Calculations on the reaction Ru(C6H6)(chd)* → Ru(C6H6)* + chd* on Ru(10-15) precovered with 5.9 CO per nm² (1.69 nm² cell, chd: 1,3-cyclohexadiene) with r2SCAN+rVV10//rev-vdW-DF2 (remark: the same calculation in rev-vdW-DF2 missed its lab check on clean surfaces' barriers; the barrier may be too high, as the path starts above the reactants' lowest state; any barrier to entering the layer is left out; DFT didn't follow the whole path) yield an E<sub>TS</sub> relative to the gas-phase reactant of -2.96 eV.

Calculations on an N atom (in N2; bonded to N, and to Pt of the surface) of reacted N2O (split into N2 (on Pt) and O (on Pt)) on bare Pt(111) slab (adsorption density 0.94 nm⁻²) with RPBE ΔSCF on r2SCAN+rVV10 geometries (remark: not checked against measurements; other products may be lower) yield a N 1s XPS BE shift (ref. N bonded to N in N<sub>2</sub>O gas, adsorbate-free surface WF added) of -2.17 eV.

Calculations on a (100) TiO<sub>2</sub>/HfO<sub>2</sub> SL (anatase) (sublayers of 3 and 1 cation planes, respectively, stress-free P21/m structure) with r2SCAN+rVV10 (remark: not checked against measurements) yield a ⟨Ti–X⟩ bond length of 1.956 Å, a shortest bond distance involving titanium of 1.886 Å, an effective number of nearest neighbors around Ti of 5.9, a max. Ti displacement from ideal site of 0.10 Å, a ⟨Hf–X⟩ bond length of 2.040 Å and a shortest bond distance involving hafnium of 1.998 Å.

With transition-state theory on r2SCAN+rVV10, we obtain for a lone Fe adatom at a step of Cu(100) whose edge runs along a close-packed row (remark: this method missed its lab check on barriers) a hop frequency per pathway on the terrace at 25 °C of 2200 s⁻¹, a hop frequency per pathway on the terrace at 100 °C of 160000 s⁻¹, a hop frequency per pathway on the terrace at 250 °C of 2.1e+07 s⁻¹ and a hop frequency per pathway on the terrace at 400 °C of 3.1e+08 s⁻¹.

With r2SCAN with half a core hole, we obtain for an O atom (neighbours Zn at 1.85 Å (which has 3 O), Ga at 1.88 Å (4 O), Zn at 2.00 Å (4 O), Zn at 2.09 Å (4 O)) in amorphous InGaZnO4 of low density (5.24 g/cm³) (defect-free, quenched sample 5, rearranged to a lower form, 1 eV broadening, energy scale calibrated to ZnO's measured peak) (remark: such values missed their lab check; a learned potential made the glass) an oxygen K-edge photoabsorption onset (defined by σ reaching 0.25 Mb) of 532.84 eV, an absorption-weighted mean photon energy ⟨E⟩ at the O K edge from 528 to 548 eV of 539.42 eV, a X-ray absorption peak energy E<sub>p</sub> (O K edge, 1st of 2 peaks) of 536.6 eV and an O K-edge absorption peak energy (2nd of 2 peaks) of 546.9 eV.

Calculations on the Al-B pair (Al<sub>Si</sub>–B<sub>Si</sub>) in HfSiO<sub>4</sub> (space group I4<sub>1</sub>/amd) (charge -1, spin 1/2, about Cs symmetry, nucleus: Hf with 8 O at 2.07 to 2.31 Å, 2.31 Å from the atom with the most spin) with PBEsol on HSE06 geometries yield a net spin within the atom's Voronoi cell of -0.007 electrons.

With DD-PBE0 on r2SCAN geometries, we obtain for an extra Ni atom in amorphous HfAl2O5 (charge +1, Fermi level at mid-gap, mean over cells' lowest sites) (remark: not checked against measurements; a learned potential made the glass; the glass settled further in some cells) a dissolution energy with respect to a free Ni atom of -3.17 eV.

Calculations on an O atom (neighbours Zn at 1.85 Å (which has 3 O), Zn at 2.01 Å (4 O), Zn at 2.07 Å (4 O), In at 2.09 Å (5 O); 3.67 Å from the defect) at an O vacancy (charge +2; the missing O was bonded to 1 In and 2 Zn; nearest metals Zn at 2.0 Å, In at 2.1 Å, Zn at 2.4 Å, Zn at 3.4 Å and Zn at 3.4 Å) in amorphous indium-zinc oxide (1:1 In:Zn) (convolved with a 1 eV broadening function, energies calibrated on the observed peak of ZnO) with r2SCAN with half a core hole (remark: such values missed their lab check; a learned potential made the glass; includes a lasting rearrangement of the glass) yield an oxygen K-edge photoabsorption onset (defined by σ reaching 0.25 Mb) of 531.64 eV, an absorption-weighted mean photon energy ⟨E⟩ at the O K edge from 528 to 548 eV of 538.88 eV, a X-ray absorption peak energy E<sub>p</sub> (O K edge, 1st of 4 peaks) of 533.8 eV, an O K-edge absorption peak energy (2nd of 4 peaks) of 536.8 eV, an energy of the 3rd of 4 absorption maxima at the oxygen K edge of 543.3 eV and an energy of the 4th of 4 peaks in the oxygen K-edge X-ray absorption spectrum of 545.4 eV.

Calculations on Zn on the Hf site (Zn<sub>Hf</sub>) in ordered Hf<sub>0.5</sub>Zr<sub>0.5</sub>O<sub>2</sub> (space group Pc) (polar orthorhombic phase, Hf and Zr in alternate (001) planes, charge -1, spin 1/2, about C1 symmetry, nucleus: Hf with 7 O at 2.02 to 2.26 Å, 2.26 Å from the atom with the most spin) with DFT-HSE06 (remark: this charge is never the stable one; the isotropic part lacks core polarization) yield a ¹⁷⁷Hf isotropic hyperfine parameter a<sub>iso</sub> of -15.2 MHz and a ¹⁷⁷Hf dipolar HFC A<sub>dip</sub> (A∥ = A<sub>iso</sub> + 2A_dip) of -0.68 MHz.

With r2SCAN on HSE06 geometries, we obtain for Si on Hf's site next to Ti on Hf's site in HfO2 (space group Pca21) (charge -3, spin 3/2, about C1 symmetry, nucleus: Ti with 7 O at 2.19 to 2.40 Å, part of the defect and with the most spin) (remark: transition-metal guests' couplings missed their lab check; a state with opposed spins is lower; the ground state is unsure; the electron may be partly the host's own; the orbital term is left out, and may be large; in a test radical the isotropic part was over 25% off the all-electron value) an axial component of the ⁴⁷Ti hyperfine tensor, (A∥ − a<sub>iso</sub>)/2 of -1.44 MHz.

Calculations on the removal of one surface atom as NbI2(g) on I-covered Nb(110) at a coverage of 13.0 I atoms/nm², starting from the clean surface (lateral cell area of 0.92 nm²) with RPBE//r2SCAN+rVV10 (remark: not checked against measurements; a rebuilt layer, which a real surface needn't reach; an upper bound) yield an E<sub>removal</sub> (easiest site found, any ligands from the surface) of 2.28 eV.

With HSE06 on r2SCAN geometries, we obtain for a Zn atom (bonded to 4 O; 3.72 Å from the defect) at interstitial H (charge -1; as H on metal; nearest metals Zn at 1.7 Å, Zn at 1.7 Å, Zn at 2.6 Å, Ga at 2.7 Å and Zn at 2.7 Å) in amorphous gallium-zinc oxide (1:2 Ga:Zn) (remark: such values missed their lab check; a learned potential made the glass; usually not the lowest form at this charge) a ⁶⁷Zn quadrupole coupling C_Q (eQV_zz/h) of 18.6 MHz.

With r2SCAN on r2SCAN+rVV10 geometries, we obtain for a C atom (bonded to 3 H and In; one of 3 alike) of intact adsorbed InMe3 on clean anatase-TiO<sub>2</sub>(101) slab (adsorption density 0.86 nm⁻²) a Bader effective charge of carbon in the ground state of -0.43 e, a Bader charge of C with the core hole (hole charge included) of -1.24 e, a Bader electrons gained by the adsorbate upon core-hole creation (overestimates the charge transfer) of 0.13 and an initial-state C 1s CLS range over like atoms (max − min) of 0.16 eV.

Calculations on the elementary step CHCHO* + * → C<sub>2</sub>H<sub>2</sub>* + O* on Rh(100) with harmonic transition-state theory on r2SCAN+rVV10//rev-vdW-DF2 (remark: the same calculation in rev-vdW-DF2 missed its lab check on barriers) yield a log₁₀ of the forward rate constant k<sub>f</sub> (s⁻¹) at 200 °C of 0.7, a log₁₀ of the forward rate constant k<sub>f</sub> (s⁻¹) at 300 °C of 2.8, a log₁₀ of the forward rate constant k<sub>f</sub> (s⁻¹) at 400 °C of 4.4 and a 300 °C reverse rate constant per site at unit coverages, log10(k/s⁻¹) of -1.8.

With rev-vdW-DF2//r2SCAN+rVV10, we obtain for the reaction H* → H(g) (desorption of a radical) at a surface N atom on H-covered AlN(000-1) (H on three top atoms in four, 1.00 nm² cell) (remark: not checked against measurements) a desorption energy of 4.78 eV.

Calculations on Sn on the Li site (Sn<sub>Li</sub>) in rhombohedral NbLiO<sub>3</sub> (space group R3c) (μ<sub>i</sub> = μ<sub>i</sub>(pure element) for every species) with DFT-HSE06 (remark: not checked against measurements) yield a formation energy (E<sub>F</sub> = E<sub>g</sub>/2) of 0.19 eV.

Calculations on Cl on P's site in zinc-blende InP (space group F-43m) (neutral, Cl relaxed off the site, like an interstitial beside a vacancy, 1e20 defects/cm³) with PBEsol (partly with r2SCAN force constants) + T-matrix and Boltzmann transport (remark: the same calculation in r2SCAN missed its lab check; rough, as an atom is too loosely held to be harmonic) yield an average mass-only phonon-defect scattering rate at 0.5 THz of 9e-05 ns⁻¹, an average mass-only phonon-defect scattering rate at 1 THz of 0.0020 ns⁻¹, an average mass-only phonon-defect scattering rate at 1.5 THz of 0.023 ns⁻¹, an average mass-only phonon-defect scattering rate at 2 THz of 0.070 ns⁻¹ and an average mass-only phonon-defect scattering rate at 3 THz of 0.0085 ns⁻¹.

With HSE06 on r2SCAN geometries, we obtain for a Zn atom (bonded to 4 O; 3.48 Å from the defect) (the lower in coupling of 2 such) at an O vacancy with one H 2.8 Å away (charge -1; as H on metal; the missing O was bonded to 1 Ga and 2 Zn; the metals nearest to the vacant site are Zn at 1.5 Å, Ga at 1.6 Å, Zn at 1.9 Å, Zn at 3.2 Å and Zn at 3.5 Å) in amorphous Ga-Zn oxide (Ga:Zn = 1:5) (remark: such values missed their lab check; a learned potential made the glass; metals trap two of the electrons, and in HSE06 such forms are almost never as stable as charge +1) a ⁶⁷Zn quadrupole coupling C_Q (eQV_zz/h) of 6.6 MHz.

Calculations on a Ga atom (bonded to 5 O at 1.85 to 2.12 Å) in amorphous In-Ga-Zn oxide (In:Ga:Zn = 2:3:1) (defect-free, quenched sample 8) with LAK on r2SCAN geometries (remark: such values missed their lab check; a learned potential made the glass) yield a C_Q (e²qQ/h) of ⁷¹Ga of -15.0 MHz.

Calculations on the reaction H2O2* → 2 OH* on Ir(111) precovered with 2.5 Me-amd per nm² (1.61 nm² cell, Me-amd: N,N'-dimethylacetamidinate) with harmonic transition-state theory on optB88-vdW//rev-vdW-DF2 (remark: the same calculation in rev-vdW-DF2 missed its lab check on clean surfaces' barriers; any barrier to entering the layer is left out) yield a log10 of the probability of reaction per impinging gas molecule at 300 °C, provided the layer does not block it of 0.0.

With r2SCAN on r2SCAN+rVV10 geometries, we obtain for reacted GaEt3 (split into C4H10Ga (on Ge) and C2H5 (on Ge)) on bare Ge(100), with buckled dimers (p(2×2)) (coverage 0.78 per nm²) (remark: other products may be lower) a ΔE<sub>vac</sub> (adsorbate-covered minus adsorbate-free surface) of -0.40 eV.

With binary-encounter-Bethe (BEB) theory on G0W0 levels//ωB97X-D3(BJ), we obtain for gaseous MoFCl5 (name: pentachlorofluoromolybdenum) (remark: not checked against measurements) a maximum total electron-impact ionization cross section of 22.6 Å² and an electron impact energy at maximum σ<sub>ion</sub> of 73 eV.

With DFT-HSE06, we obtain for the Sn-vacancy pair (Sn<sub>Ga</sub>–V<sub>Ga</sub>) in monoclinic Ga<sub>2</sub>O<sub>3</sub> (charge 0, spin 1, on the Ga site with 4 O at a mean 1.84 Å and the Ga site with 4 O at a mean 1.84 Å, about C2h symmetry, nucleus: O with 2 Ga at 1.98 Å, with the most spin, mean of 2 alike) an integrated p spin density inside the atomic PAW sphere of 0.736 electrons.

Calculations on one impact of a neutral 25 eV Ar atom on α-quartz SiO2(0001) with 9.7 geminal silanols per nm², after adding 2.8 HF per nm² (incident along the normal, aimed at a point 0.1 Å from the highest Si atom, on a line that passes 1.57 Å from H 1.6 Å above the top and 1.78 Å from O 1.6 Å above the top, slab at 0 K) with r2SCAN molecular dynamics (remark: the total energy wasn't well conserved; one trajectory, not a mean) yield a highest single-atom silicon recoil energy in the target of 1.95 eV, a highest single-atom oxygen recoil energy in the target of 7.70 eV, a highest single-atom hydrogen recoil energy in the target of 0.54 eV and a highest single-atom fluorine recoil energy in the target of 0.40 eV.

With HSE06 on r2SCAN+rVV10 geometries, we obtain for wurtzite AlN with 8.33% Mg and 8.33% Si on the cation sublattice ((0001) film, equibiaxial strain -3%, one SQS realization (Al<sub>40</sub>Mg<sub>4</sub>Si<sub>4</sub>N<sub>48</sub>), lowest unconstrained path found for polarization switching in 48 f.u.) (remark: not checked against measurements) a ferroelectric switching barrier of 89.0 meV per formula unit.

With DFT-r2SCAN, we obtain for a Ga atom (with a share of the trapped electrons; neighbours O at 1.88, 1.91 and 2.00 Å; nearest metal Zn at 2.38 Å; 1.34 Å from the defect) at an O vacancy with one H 4.0 Å away (charge -1; as H on metal; the missing O was bonded to 2 Ga and 2 Zn; the metals nearest to the vacant site are Ga at 1.3 Å, Zn at 1.8 Å, Zn at 2.1 Å, Zn at 3.2 Å and Zn at 3.4 Å) in amorphous gallium-zinc oxide (1:1 Ga:Zn) (remark: not checked against measurements; a learned potential made the glass; metals trap two of the electrons; without the cell's charged background, about 0.2 eV higher per unit of positive charge; with the core hole its sign may differ) an initial-state Ga 1s core-level binding energy shift relative to the Ga average in the defect-free film of -0.50 eV and an initial-state contribution to the Ga 1s binding energy shift, referenced to the same atom with no defect present of -0.30 eV.

Calculations on the homogeneous gas-phase protolytic reaction between GeCl<sub>2</sub>(OH)<sub>2</sub> and H<sub>2</sub>O producing GeCl(OH)<sub>3</sub> and HCl with PW6B95-D3(BJ)//ωB97X-D3(BJ) (remark: the same calculation in ωB97M-V missed its lab check on activation energies; part of the path wasn't followed, so the barrier may be higher) yield an activation enthalpy at 298 K relative to the separated reactants on the singlet surface of 48.2 kJ mol⁻¹.

Calculations on interstitial hydrogen close to the interface of a-Al<sub>2</sub>O<sub>3</sub> on 1L MoS<sub>2</sub> (0.4 Å into the monolayer MoS2 from interface 1, bonded to 1 O at charge +1, bonded to 1 S at charge -1, Fermi level at the VBM of monolayer MoS2, against H2 molecules) with r2SCAN+rVV10 (remark: one site in one model; includes a wider rearrangement of the stack; not checked against measurements) yield a formation energy of the defect with charge q = 0 of 1.46 eV.

Calculations on a Zn atom (bonded to 4 O and 1 H; to 4 O without the defect; 1.93 Å from the defect) at interstitial H (charge -1; as H on metal; nearest metals Zn at 1.7 Å, Zn at 1.8 Å, Zn at 1.9 Å, Zn at 2.4 Å and Ga at 3.1 Å) in amorphous In-Ga-Zn oxide (In:Ga:Zn = 1:3:6) with DFT-r2SCAN (remark: such values missed their lab check; a learned potential made the glass; usually not the lowest form at this charge; includes a lasting rearrangement of the glass) yield a ⁶⁷Zn quadrupole coupling C_Q (eQV_zz/h) of -7.1 MHz and a η (EFG) of 0.40.

Calculations on the reaction As (adatom) + P (top layer) → As (top layer) + P (adatom) (an adatom's exchange into the top layer) on clean (110) face of InP (1.47 nm² slab cell) with RPBE//r2SCAN+rVV10 (remark: not checked against measurements) yield an activation energy E<sub>a</sub> of 0.68 eV and a reverse barrier of 0.52 eV.

Calculations on thermal ALD of NiSi on Ni/Si-terminated NiSi(010) (axes b < a < c) from NiCp(NO), then Si3H8 (doses: 10 Pa for 2 s then 100 Pa for 10 s, with 5 s purges) with a mean-field microkinetic model on r2SCAN+rVV10//rev-vdW-DF2 (worse than guessing on published processes) (remark: this model missed its lab check; growth from the precursor alone may be false; the model has no sink for the precursor's carbon, so any that stays limits growth; no growth of NiSi, with solid Si3N4 favoured; that may be false, as this functional puts deposition too far uphill) yield a net Ni atom uptake per ALD cycle at 100 °C of 0.00 atoms/nm², a net Si atom uptake per ALD cycle at 100 °C of 0.00 atoms/nm², a net Ni atom uptake per ALD cycle at 200 °C of 0.00 atoms/nm², a net Si atom uptake per ALD cycle at 200 °C of 0.00 atoms/nm², a net Ni atom uptake per ALD cycle at 300 °C of 0.00 atoms/nm² and a net Si atom uptake per ALD cycle at 300 °C of 0.0054 atoms/nm².

With r2SCAN-D4/SMD//B3LYP-D4, we obtain for the aqueous cleavage of the Si-N bond of Si(NHSiH3)(NH2)2-NHSiH3 (a cluster model of silicon nitride) by water (3 further explicit waters, in pure water, associative path) (remark: this method missed its lab check) a G(INT4, adduct) − G(separated reactants) at 25 °C of 4.8 kJ mol⁻¹ and a G<sub>rel</sub> of the 5th intermediate (adduct, T = 25 °C, referenced to separated reactants) of 9.3 kJ mol⁻¹.